{"formula": "AuZn5Ga2", "sg": "Cm", "xc": "r²SCAN", "ΔH_f [eV/atom]": -0.02}